Simulation summary

Q: What does r2SCAN give for the H_{i}-Sr_{Hf} associate in ferroelectric orthorhombic hafnium oxide (charge -1, C1 symmetry, local vibrational mode: the highest of 3, mainly a stretch of O-H) (remark: the structure may be metastable in r2SCAN)?
A: The H→D isotope shift of the defect's harmonic vibrational frequency is -977.1 cm⁻¹, the ratio of harmonic wavenumbers before and after replacing the H atom in the defect with deuterium is 1.375 and the harmonic isotopic shift on replacing ¹⁶O with ¹⁸O at a site 0.97 Å from the defect's H is -11.4 cm⁻¹.

Task: estimate the HSE06 result for near-interface V_Ga, fully strained (pseudomorphic) Al0.25Ga0.75N on GaN(0001) (4.2 Å into the Al0.25Ga0.75N from interface 1, the Ga face, (0001), of GaN against Al0.25Ga0.75N, at a site bonded to 4 N) (remark: one site in one model; the defect moves or rebonds away from this site; a broken-symmetry spin state; this method missed its lab check).
Answer: effective Hubbard correlation energy U of the defect at charge +1 0.02 eV

Task: estimate the LAK + Landauer transport result for the MnP-type NiSi (011) twin boundary with W in place of Ni (3.01 solute atoms per nm²) (remark: the same calculation in r2SCAN missed its lab check on pure metals' clean boundaries; may not be converged).
Answer: increase in resistance-area product over the clean boundary 0.39 fΩ m², area-normalized resistance 2.27 fΩ m², mean reflection coefficient for electrons 56.0 % and Landauer conductance per unit area 0.2464 ×10¹⁵ S/m²

Q: What does harmonic transition-state theory on RPBE//rev-vdW-DF2 give for the reaction Ir(CH2CHCH2)(CO)3* → Ir(CH2CHCH)(CO)3* + H* on Ir(211) precovered with 7.7 NH per nm² (1.82 nm² cell) (remark: an adsorbed state may be short-lived; it may split as it lands; the barrier may be far too high, as the path may not begin at the reactant's lowest pose; the barrier may be far too high, as the top wasn't joined to the reactant; no saddle, as the path falls straight to the products; may be too fast, as any rise to the separated fragments isn't counted; further bonds break past the saddle)?
A: The log10(kf/s⁻¹) at 200 °C is 1.3, the log10(kf/s⁻¹) at 300 °C is 3.4 and the log10(kf/s⁻¹) at 400 °C is 4.8.

Task: estimate the B3LYP-D4/C-PCM result for the first transition state in the aqueous cleavage of the Si-N bond of Si(SiH3)2(NH2)-NHSiH3 (a cluster model of silicon-rich nitride) by water (3 further explicit waters, in pure water, associative path; at this point: Si-O forms and H transfer).
Answer: Si–N distance to the leaving group 1.734 Å, modulus of the imaginary frequency ωi 561 cm⁻¹, Si-O distance (forming bond) 2.830 Å and entering group–reaction centre–leaving group angle 176 °

Q: What does LAK on r²SCAN geometries give for an In atom (bonded to 6 O at 2.12 to 2.19 Å) in a-InGaO (In:Ga = 3:1) (defect-free, quenched sample 8) (remark: such values missed their lab check, which had only other elements; a learned potential made the glass; the sign means little, as η is near 1)?
A: The ¹¹⁵In quadrupole coupling C_Q (eQV_zz/h) is 83 MHz.

Task: estimate the r²SCAN+rVV10 result for the reaction Si-H + HBr → Si-Br + H2 of one molecule with one Si-H bond in a-Si:H supercell of composition H12Si108 (hydrogen atomic fraction 10%) (at one 1.5 Å bond picked as typical, with the attacked Si bonded to 2 H and 2 Si, and the leaving H to 1 Si, in the product) (remark: a learned potential made the glass; the molecule splits at another bond first).
Answer: Bader charge on Si at the site of attack 1.06 e and q_Bader(Br of the molecule) -0.68 e

Task: estimate the r²SCAN molecular dynamics result for the recoil ejection of SiHCl from the surface of hydrogen-terminated Si0.5Ge0.5 (100)-(2×1) with singly capped dimer atoms, modified by adding 3.3 × 10¹⁴ cm⁻² of HCl (kick along the outward normal to the group SiHCl as a whole, which has 2 Si-Ge bonds to the surface and whose Si lies 3.49 Å below the highest atom, 1.22 nm² cell at 0 K, one trajectory after a recoil of 5.953 eV).
Answer: restoring force on SiHCl at 244 fs 0.04 eV/Å

Task: estimate the HSE06 result for the Ti_{Mg}-Na_{Mg} associate in magnesium oxide (charge 0, spin 1/2, about Cs symmetry, nucleus: Ti with 6 O at 1.98 to 2.12 Å, part of the defect and with the most spin) (remark: transition-metal guests' couplings missed their lab check; much of the isotropic part may be the PAW potential's error; the orbital term is left out, and may be large).
Answer: ⁴⁷Ti principal hyperfine coupling constant (smallest in magnitude) 26.1 MHz, ⁴⁷Ti hyperfine matrix eigenvalue with the second-largest absolute value 26.1 MHz, principal titanium-47 hyperfine parameter of greatest magnitude 78.8 MHz and core-polarization contribution to the ⁴⁷Ti isotropic hyperfine coupling 60.0 MHz

Q: What does PBEsol ΔSCF on r²SCAN geometries give for an added Ta atom (bonded to 6 O at 1.86 to 2.35 Å and 1 N at 2.17 Å; 2.4 Å into the amorphous Al2O3 from the electrode's outer plane) at Ta on Al's site (2.4 Å into the amorphous Al2O3 from the electrode's outer plane) in a stack of amorphous Al2O3 between TaN(001) electrodes with 4.8 more O per nm² (remark: atoms' shifts narrowly missed their lab check; one small model of the interface; the stack has a lower, rebuilt form; a final state screened by an electron from the metal, up to 1 eV under the poorly screened one)?
A: The offset of the solid's Fermi-referenced Ta 4f binding energy from the vacuum-referenced Ta 4f ionization energy of gaseous TaF5 is -9.60 eV, the Ta 4f binding energy shift with respect to the average peak position within the electrode without the defect is 1.68 eV, the initial-state contribution to the Ta 4f core-level shift relative to the mean line position inside the electrode without the defect is 1.41 eV and the total minus initial-state Ta 4f core-level shift, both measured from the mean line inside the electrode in the defect-free model is 0.27 eV.

Q: What does PBEsol on HSE06 geometries give for the Y_{Al}-N_{O} associate in α-alumina (R-3c, rhombohedral) (charge 0, spin 1/2, about C1 symmetry, nucleus: Y with 5 O at 2.06 to 2.28 Å and 1 N at 2.31 Å, part of the defect, 2.31 Å from the atom with the most spin) (remark: the isotropic part lacks core polarization)?
A: The isotropic part of the ⁸⁹Y hyperfine tensor is -25.3 MHz and the ⁸⁹Y dipolar hyperfine coupling constant T (A∥ = A_iso + 2T) is -7.71 MHz.

Q: What does r²SCAN+rVV10 give for Cl adsorbed on clean Pd(100), coverage 19.8 nm⁻² (1.21 nm² cell) (remark: a rebuilt layer, which a real surface needn't reach; its electronic state is in doubt; r2SCAN+rVV10's magnetism here may be an artefact)?
A: The mean Bader charge before modification of surface Pd bonded to 1 Cl of the added atoms is 0.01 e, the final-state mean Bader charge of surface palladium bonded to 1 added Cl is 0.14 e, the dbb(Pd–Pd), mean over intact back bonds, before modification, surface Pd bonded to 1 added Cl is 2.747 Å and the mean interatomic distance along intact Pd–Pd back bonds in the modified surface, for surface Pd binding 1 added Cl is 2.762 Å.

Q: What does HISS + one-dimensional multiphonon theory with HSE06 coupling give for the point defect Sb_{La} in A-lanthanum oxide (net spin 0 μB at charge 0 and 1 μB at charge -1) (remark: one charge is never the lowest (negative U); from an extrapolated curve; such values missed their lab check badly, and real capture can be far faster)?
A: The direct NMP electron capture cross section, 300 K, charge state 0 is 1.7e-20 cm².

Task: estimate the r²SCAN+rVV10 result for a lone N ad-atom on Au(100) (remark: this method missed its lab check on barriers).
Answer: adatom migration barrier for hopping in the most favourable direction 0.209 eV

Task: estimate the LAK ΔSCF on r²SCAN geometries result for an In atom (neighbours O at 2.08, 2.11, 2.16, 2.25 and 2.26 Å; nearest metal Ga at 3.14 Å) in amorphous In-Ga oxide (In:Ga = 1:5) (defect-free, quenched sample 3) (remark: not checked against measurements; a learned potential made the glass).
Answer: In 3d core-level binding energy shift relative to the In average in the defect-free film 0.21 eV

Task: estimate the HISS result for interstitial O near the interface of Al2O3 on cation-terminated In0.5Ga0.5As(001) (0.8 Å into the In0.5Ga0.5As from interface 2, the lower cation-terminated (001) face of In0.5Ga0.5As against Al2O3, bonded to 1 As + 1 In at charge 0, bonded to 1 Ga + 2 In at charge -2) (remark: one site in one model; shallow levels aren't counted).
Answer: equilibrium defect charge state across the full band gap of In0.5Ga0.5As 0.00 e

Q: What does DD-r²SCAN + one-dimensional multiphonon theory with HSE06 coupling give for the Pt_{Si}-B_{Si} associate in silicon (net spin 0 μB at charge +1 and 1 μB at charge 0) (remark: from an extrapolated curve; other routes probably dominate; such values missed their lab check badly, and real capture can be far faster)?
A: The hole trapping cross-section at 300 K, direct multiphonon mechanism, trap charge 0 before capture is 2.6e-16 cm².

Task: estimate the r²SCAN+rVV10 result for the band of the antisymmetric Zn-O stretch of O bonded to Al and two Zn (mixed with the skeletal bend at Al bonded to two Cl and two O; one mode per cell) at the reacting site before the step O-AlCl2* + H2O → O-AlCl(OH)* + HCl (earlier: AlCl3 monomer binds at O-H and loses Cl as HCl) on a-InGaZnO4 (6.9 OH/nm²) (1.2 nm² cell) (remark: one small patch, and a learned potential made the glass).
Answer: d_avg of the bonds involved in the stretching mode 1.943 Å, Cartesian harmonic force constant k coupling the two atoms along their bond 7.4 eV/Å² and assigned motion's contribution to the vibrational band 52 %

Task: estimate the r²SCAN+rVV10 result for initially bare GaN(10-10), after adsorbing 12.2 H per nm² (0.99 nm² cell).
Answer: mean Bader charge before modification of surface N bonded to 1 H of the added atoms -1.59 e, final-state mean Bader charge of surface nitrogen bonded to 1 added H -1.49 e, mean interatomic distance, prior to modification, along the N–Ga back bonds that stay intact, for surface N binding 1 added H 1.858 Å and average backbond length to Ga after the modification for surface N bound to 1 of the added H (intact backbonds only) 1.953 Å

Q: What does rev-vdW-DF2 give for the reaction MoO2* → MoO* + O* on Si-terminated Mo5Si3(110) (remark: this method puts whole depositions too far uphill)?
A: The reaction energy for separately adsorbed reactants and products is -0.22 eV.

Task: estimate the ωB97M-V/SMD//B3LYP-D4 result for the second intermediate in the aqueous cleavage of the Si-N bond of Si(NHSiH3)(NH2)2-NH2 (a cluster model of silicon nitride) by water (3 further explicit waters, in pure water, associative path; at this point: adduct).
Answer: Si-N Wiberg bond order (bond to the leaving group) 0.37 and Wiberg bond index (WBI) for the new Si-O bond 0.57

Q: What does rev-vdW-DF2 give for the reaction HCOOH* → HCO* + OH* on Ru(0001) precovered with 0.6 cymene per nm² (1.59 nm² cell, cymene: p-cymene) (remark: this method missed its lab check on clean surfaces' barriers; an adsorbed state may be short-lived)?
A: The reverse reaction barrier with respect to separately adsorbed products is 0.73 eV.

Task: estimate the HSE06 on r²SCAN+rVV10 geometries result for Sr+Ge co-substituted AlN in the zinc blende structure (cation site fractions: Sr 4.17%, Ge 4.17%) (stress-free, one quasi-random Al44Sr2Ge2N48 cell) (remark: not checked against measurements).
Answer: ΔE vs. wurtzite (B4) 68.6 meV per formula unit

Task: estimate the PBE0-D3(BJ)//ωB97X-D3(BJ) result for the gas-phase ligand exchange Ti(CH3)2Cp2 + AlCl3 → Ti(CH3)2CpCl + AlCpCl2 (remark: not checked against measurements; a lower saddle may exist).
Answer: 298 K enthalpy of the transition structure for elementary step 1 of 2 on the singlet PES relative to infinitely separated reactants 10.2 kJ mol⁻¹

Q: What does transition-state theory on PBEsol with r²SCAN+rVV10's prefactor give for a lone Fe ad-atom on Zn(0001) (remark: the same calculation in r2SCAN+rVV10 missed its lab check on barriers; the prefactor is assumed, and may be tenfold off)?
A: The exchange rate per path with a surface atom at 25 °C is 150 s⁻¹, the exchange rate per path with a surface atom at 100 °C is 17000 s⁻¹, the exchange rate per path with a surface atom at 250 °C is 3.8e+06 s⁻¹ and the exchange rate per path with a surface atom at 400 °C is 7.7e+07 s⁻¹.

Task: estimate the LAK with a full core hole on r²SCAN geometries result for an O atom (neighbours Ga at 1.91 Å (which has 4 O), Zn at 1.92 Å (4 O), Zn at 1.98 Å (4 O), Zn at 2.17 Å (4 O); 3.84 Å from the defect) at an O vacancy (charge 0; the missing O was bonded to 2 Ga and 1 Zn; nearest metals Ga at 1.5 Å, Ga at 1.7 Å, Ga at 3.5 Å, Ga at 3.6 Å and Zn at 3.6 Å) in a-GaZnO (Ga:Zn = 1:1) (remark: such values missed their lab check; a learned potential made the glass; includes a lasting rearrangement of the glass).
Answer: O K-edge XAS onset shift vs. the same atom in the defect-free structure 0.55 eV and O K-edge absorption centroid shift relative to the same atom without the defect -0.01 eV

Task: estimate the r²SCAN+rVV10 result for an MFM capacitor at 0 V (ferroelectric: tetragonal P4mm KNbO3 (001), both electrodes: Ag (001)) (17 cation planes thick, ending in NbO2, fcc Ag strained to fit the film, started as one domain, polarity named as it started) (remark: the same calculation in HSE06 missed its lab check; the film split into two opposed domains, so its polarization and field are only means; sensitive to the k-mesh; carriers spilled into the film in r2SCAN+rVV10, so barriers and fields reflect a pinned band edge, not the interface; rough, as the potential in the film isn't linear).
Answer: Φn (P pointing away from the interface) -0.47 eV, electron SBH at the interface on the head side of the polarization vector -0.42 eV, hole Schottky barrier height with polarization pointing away from the interface 2.42 eV and hole Schottky barrier height with polarization pointing toward the interface 2.37 eV

Q: What does RPBE give for cadmium sulfide (P6_3mc, hexagonal) (wurtzite structure, in shear on (0001) along [1-100], other stresses relaxed)?
A: The shear stress based on instantaneous area at a shear strain γ of 1.4% is 0.21 GPa, the shear stress based on instantaneous area at a shear strain γ of 3.5% is 0.53 GPa, the shear stress based on instantaneous area at a shear strain γ of 7% is 1.04 GPa, the shear stress based on instantaneous area at a shear strain γ of 10.5% is 1.52 GPa, the shear stress based on instantaneous area at a shear strain γ of 14% is 1.97 GPa and the shear stress based on instantaneous area at a shear strain γ of 17.5% is 2.36 GPa.

Task: estimate the RPBE//r²SCAN+rVV10 result for the reaction Cr(CO)6 → Cr(CO)5* + CO (neutral ligand's displacement) on α-cristobalite SiO2(101) with 4.9 single silanols per nm² (1.63 nm² cell) (remark: not checked against measurements).
Answer: Ea from the adsorbed state 1.71 eV, ETS − E(separated reactants) 1.99 eV, barrier for the back reaction of the adsorbed products 0.64 eV and effective energy barrier including the desorption step (largest climb from any state to any later state) 1.99 eV

Task: estimate the PBEsol result for the W monomer at an A step (square microfacet) on Zr(0001) (remark: the same calculation in r2SCAN+rVV10 missed its lab check on metal adatoms; the adatom is metastable, as it's lower once it enters or rearranges the surface).
Answer: E_ads at the step foot (vs. free atom, negative = bound) -7.781 eV

Task: estimate the r2SCAN result for the point defect Zn_{Al} in aluminum arsenide (charge -1) (remark: such values missed their lab check, which had only other elements; one k-point can split like atoms by about 0.3 eV).
Answer: Al 2p ΔBE (initial state, defective minus perfect crystal, 12-atom average at 4.0 Å from the defect center) -0.37 eV

Q: What does r2SCAN give for interstitial C next to interstitial O in 4H-SiC (P63mc) (4H polytype, charge -1, Cs symmetry, local vibrational mode: the 3rd highest of 5 found about its light atoms, shared by the defect's C and O) (remark: may lie within the host's longitudinal optical band)?
A: The ¹²C→¹³C isotope shift of the harmonic frequency for the defect's C atom is -13.8 cm⁻¹ and the harmonic ¹⁶O → ¹⁸O isotope shift for the defect O atom is -20.0 cm⁻¹.